formula & symmetry & functional & volume per atom [Å3/atom] \\
\hline
Be2CuGaSe4 & I-42m & PBE0 & 19.5 \\
BaIn & Cmcm & r2SCAN & 36.4 \\